{"formula": "OH-terminated amorphous InGaZnO4 (6.9 OH nm⁻²)", "case": "band of the bend of OH bonded to Ga (mixed with the bend of OH bonded to two Zn; one mode per cell) at the reacting site before the step O-H* + O-SiH2(NEt2)* → (O)2SiH2* + HNEt2 (earlier: SiH2(NEt2)2 binds at O-H and loses NEt2 as HNEt2), computational cell 1.2 nm² in area", "xc": "r²SCAN+rVV10", "remark": "not checked against measurements; one small patch, and a learned potential made the glass", "surface-normal component of the infrared intensity per cell [km/mol]": 5.6}
{"formula": "SiHCl3* → SiHCl2* + Cl* on CoSi2(111), Si-terminated, 1.8 PF3 nm⁻² precoverage", "case": "slab area 1.12 × 10⁻¹⁴ cm² per cell", "xc": "r²SCAN+rVV10//rev-vdW-DF2", "remark": "not checked against measurements", "ΔE_rxn (species adsorbed separately) [eV]": -0.73}
{"formula": "a shorted capacitor of wurtzite Al0.67Sc0.33N (0001) between Mo(110) electrodes", "case": "8 cation planes thick, ordered alloy with zigzag chains of the rarer cation, bcc Mo strained to fit the film, abrupt single-domain model, with Al in place of the metal of the electrode's first plane at its top interface", "xc": "r²SCAN+rVV10", "remark": "not checked against measurements; an electrode reconstructed", "shift in the average of the top and bottom electron barriers on switching the polarization from down to up [eV]": 0.11, "net energy change on reversing the polarization from down to up [J m⁻²]": 0.07, "first-order estimate of the voltage applied to the top electrode for equal stability of both polarities [V]": -0.03}
{"formula": "OH-covered monoclinic HfO2(-111) (2.3 terminal OH nm⁻², 2.3 bridging OH nm⁻²)", "case": "band of the O-H stretch of OH bonded to Hf (one mode per cell) at the reacting site before the step O-H* + InMe3 → O-InMe2* + CH4, computational cell 1.3 nm² in area", "xc": "DFT-PBEsol", "remark": "not checked against measurements", "surface-normal component of the infrared intensity per cell [km/mol]": 10}
{"formula": "one HF molecule on free-standing graphene with a four-atom hole (one C and its three neighbours)", "xc": "HSE06-D3(BJ) on r²SCAN+rVV10 geometries", "remark": "r2SCAN+rVV10 missed its lab check on the few such cases measured; partly strain, at r2SCAN+rVV10's lattice constant", "energy at the translocation transition state relative to the isolated gas species and membrane [eV]": 2.04}
{"formula": "InAs", "case": "B at an interstitial site, N_defect = 1e20 cm^-3, charge state +1, free-carrier scattering omitted", "xc": "HSE06 (partly with r²SCAN force constants) + T-matrix and Boltzmann transport", "remark": "the same calculation in r2SCAN missed its lab check on dopants that give free carriers; the defect's scattering is probably a little low; from a small supercell, whose images affect the defect strongly", "defect contribution to the mean phonon scattering rate at 0.5 THz [ns⁻¹]": 0.20, "defect contribution to the mean phonon scattering rate at 1 THz [ns⁻¹]": 22, "defect contribution to the mean phonon scattering rate at 1.5 THz [ns⁻¹]": 56, "defect contribution to the mean phonon scattering rate at 2 THz [ns⁻¹]": 44}
{"formula": "OsAl", "sg": "Pm-3m", "case": "isolated [111] nanowire with a diameter of 0.57 nm, made, 10-atom Al5Os5 repeat unit, axial transport at 300 K", "xc": "DFT-r2SCAN", "remark": "not checked against measurements; partly reconstructed from the ideal cut; magnetic here, unlike the bulk, perhaps spuriously; functionals differ widely on its moments", "ballistic quantum conductance at ΔEF = -0.2 eV [G₀]": 2.79, "ballistic quantum conductance at ΔEF = -0.1 eV [G₀]": 2.25, "ballistic quantum conductance at ΔEF = +0.1 eV [G₀]": 2.14, "ballistic quantum conductance at ΔEF = +0.2 eV [G₀]": 2.32}
{"formula": "the gas-phase ligand exchange TiH2F2 + BH3 → TiH3F + BH2F", "xc": "ωB97X-D3(BJ)", "interatomic distance R(Ti-H) of the newly created bond in the first product [Å]": 1.69, "BO_Mayer(Ti–H) of the new bond in product 1": 0.97, "q_Ti (Hirshfeld, product 1) [e]": 0.62, "length of the new boron–fluorine bond in the second reaction product [Å]": 1.32, "MBO(B–F) for the new bond in the second product": 1.21, "Hirshfeld charge on B in the second product [e]": 0.26}
{"formula": "initially clean Ge(100)-p(2×2) with buckled dimers after adsorption of 12.5 S atoms per nm²", "case": "reaction 1/2 S2(g) → S(surface), periodic surface cell, 1.28 nm² in area", "xc": "HSE06//r²SCAN+rVV10", "remark": "r2SCAN+rVV10 missed its lab check on metals; a rebuilt layer, which a real surface needn't reach", "mean energy change of the reaction on going from zero to this coverage [eV]": -1.43, "average ΔE of reaction over the coverage range from 9.4 per nm² to the present coverage [eV]": -1.16}
{"formula": "clean Au(111)", "case": "ordered monolayer of the amine C6H7N (R-NH2 → RNH2*, R = phenyl)", "xc": "rev-vdW-DF2", "remark": "not checked against measurements; without the herringbone reconstruction; a small difference, which magnifies errors; at one density or more, not every molecule is bonded to the surface", "ΔE_rxn per additional molecule for a coverage change from 3.43 to 3.92 nm⁻² (exothermic if negative) [eV]": -1.6}
{"formula": "the reaction SiCl2CH3* → SiClCH3* + Cl* on Mo/Si-terminated tetragonal MoSi2(110)", "xc": "harmonic transition-state theory on r²SCAN+rVV10//rev-vdW-DF2", "remark": "the same calculation in rev-vdW-DF2 missed its lab check on barriers", "log10(k1/s⁻¹), forward step, T = 200 °C": 12.6, "log10(k1/s⁻¹), forward step, T = 300 °C": 12.7, "log10(k1/s⁻¹), forward step, T = 400 °C": 12.8, "log10 of the reverse reaction rate per site in s⁻¹ at unit coverages and 300 °C": 9.1}
{"formula": "OH-terminated amorphous SiO2 (4.1 OH nm⁻²)", "case": "band of the Si-O stretch of O bonded to Hf and Si (mixed with the Si-O stretch of OH bonded to Si; antisymmetric Hf-O stretch of O bonded to Hf and Si; the lower in wavenumber of 2 such; one mode per cell) at the reacting site after the step O-H* + O-HfBr3* → (O)2HfBr2* + HBr (earlier: HfBr4 binds at O-H and loses Br as HBr), computational cell 1.5 nm² in area", "xc": "rev-vdW-DF2", "remark": "one small patch, and a learned potential made the glass; the product may have lower forms", "d_avg of the bonds involved in the stretching mode [Å]": 1.628}
{"formula": "amorphous In-Zn mixed oxide with a molar In-to-Zn ratio of 1:1", "case": "O atom (bonded to 2 In and 2 Zn; 2.86 Å from the defect) at an O vacancy (charge 0; the missing O was bonded to 2 In and 2 Zn; nearest metals In at 1.4 Å, Zn at 1.7 Å, In at 2.6 Å, Zn at 2.7 Å and Zn at 3.0 Å)", "xc": "LAK on r²SCAN geometries", "remark": "such values missed their lab check; a learned potential made the glass; it may ionize in a larger cell", "NQCC C_Q for ¹⁷O [MHz]": -1.67}
{"formula": "gas-phase dissociative electron attachment e⁻ + LaCl2(OtBu) → LaCl(OtBu)⁻ + Cl", "xc": "PBE0-D3(BJ)//ωB97X-D3(BJ)", "remark": "not checked against measurements", "0 K thermochemical threshold energy [eV]": 4.38}
{"formula": "2×1-reconstructed Si(001) with rebonded SB steps and no spectator adsorbates", "case": "reaction Br* + H* → HBr(g) (recombinative desorption) at the two atoms of the upper terrace's last dimer (Ge-Br and Ge-H), slab model with a 4.73 nm² lateral cell", "xc": "RPBE//r²SCAN+rVV10", "remark": "r2SCAN+rVV10 missed its lab check on barriers; a structure isn't fully relaxed; no saddle was found; the steps were kept buckled, though a level form with spins is lower in some methods", "activation energy barrier (Ea) [eV]": 1.48}
{"formula": "organosilicate glass (SiCOH) with one methyl group to three Si (modelled as Si30C10O55H30)", "case": "reaction Si-CH3 + H2S → Si-SH + CH4 of one molecule with one Si-CH3 bond, at one 1.84 Å bond picked for a low product, with the attacked Si bonded to 3 O and 1 C, and the leaving C to 3 H and 1 Si at angles of 110°, 111° and 112° to the bond", "xc": "PBE0-D3(BJ) on r²SCAN+rVV10 geometries", "remark": "not checked against measurements; the glass is a bond-switching model", "ΔE(free molecule + empty glass → pre-reaction complex) [eV]": -0.48}
{"formula": "protolysis reaction RuCl4(g) + HN(CH3)2(g) → Ru(N(CH3)2)Cl3(g) + HCl(g)", "xc": "ωB97M-V//ωB97X-D3(BJ)", "remark": "this method missed its lab check on activation energies; a ground state's spin is unsure", "Δ‡H at 298 K (singlet PES, referenced to separated reactants) [kJ mol⁻¹]": 8.5}
{"formula": "the reaction CH2CHCHC* → CHCHCHC* + H* on Ir(100)", "xc": "rev-vdW-DF2", "remark": "this method missed its lab check", "energy barrier for the surface reaction from the adsorbed initial state [eV]": 0.23}
{"formula": "surface-hydroxylated alpha-Al2O3(0001) with bridged OH groups at an areal density of 15.3 nm⁻²", "case": "ordered monolayer of the silanetriol C6H3F5O3Si (O-H* + R-Si(OH)3 → O-Si(OH)2R* + H2O, R = pentafluorophenyl), 2-molecule cell, 3.41 molecules/nm²", "xc": "optB88-vdW on rev-vdW-DF2 geometries", "remark": "this kind of calculation missed its lab check; such changes were mostly too negative; the silanes aren't cross-linked", "Φ_coated − Φ_uncoated (step in E_vac at zero band bending) [eV]": 1.85}
{"formula": "amorphous In2O3", "case": "In atom (bonded to 6 O; 2.68 Å from the defect) at interstitial H (charge +1; as a hydroxyl; nearest metals In at 2.4 Å, In at 2.6 Å, In at 2.7 Å, In at 2.9 Å and In at 3.0 Å)", "xc": "HSE06 on r²SCAN geometries", "remark": "such values missed their lab check, which had only other elements; a learned potential made the glass", "QCC C_Q for In-115 [MHz]": 193}
{"formula": "3-atom Ir cluster on Si(100)-(2×1):H with one H on each dimer atom", "case": "putative global minimum, including any reaction with the surface", "xc": "DFT-PBEsol", "remark": "the same calculation in r2SCAN+rVV10 missed its lab check; an atom lies within the surface; may include a change of the surface itself; it reacts with the surface, and a lower structure may well be missing", "energy released per atom when isolated adatoms aggregate into the cluster (positive if exothermic) [eV]": 0.71}
{"formula": "VN", "sg": "P-6m2", "case": "Ge atom occupying a N lattice site, chemical potentials bounded by the elemental phases or spontaneous vacancy formation, competing compounds not considered", "xc": "optB86b-vdW on r²SCAN geometries", "remark": "not checked against measurements", "defect formation energy of dissolved Ge, V-rich chemical potentials, bulk Ge reference [eV]": 4.92, "defect formation energy of dissolved Ge, N-rich chemical potentials, bulk Ge reference [eV]": 7.65}
{"formula": "pristine GaAs (110) facet", "case": "surface Ga atom (bonded to 3 As, and to N of the adsorbate; 0.1 Å below the adsorbate-free surface's top heavy atom) beside the adsorbed product of the step NH3 → NH2* + H* (NH3 dissociates at a bond to H), 0.74 nm⁻² coverage", "xc": "r²SCAN on r²SCAN+rVV10 geometries", "remark": "the product may have lower forms", "Bader effective charge of gallium in the ground state [e]": 1.02, "Q_Bader of Ga (final state, incl. core-hole charge) [e]": 1.05}
{"formula": "a-In–Ga–Zn–O with cation ratio In:Ga:Zn = 1:2:1", "case": "O atom (bonded to 1 In and 3 Zn; 3.52 Å from the defect) at an O vacancy (charge 0; the missing O was bonded to 2 In, 1 Ga and 1 Zn; nearest metals Zn at 1.7 Å, In at 2.1 Å, In at 2.1 Å, Ga at 2.5 Å and In at 3.3 Å)", "xc": "LAK on r²SCAN geometries", "remark": "such values missed their lab check; a learned potential made the glass", "NQCC C_Q for ¹⁷O [MHz]": 2.34}